formula & space group & system & method & remark & surface energy per unit area [J/m²] \\
\hline
CrMoCN(11$\bar{2}$0) surface & P3m1 & d$_{slab}$ = 7.0 Å & DFT (LDA) & doubtful: it includes the strain energy of another functional's geometry & 3.39 \\
NbMo$_{2}$(10$\bar{1}$0) surface & P$\bar{3}$m1 & d$_{slab}$ = 15.5 Å & DFT (LDA) & doubtful: it includes the strain energy of another functional's geometry & 3.34 \\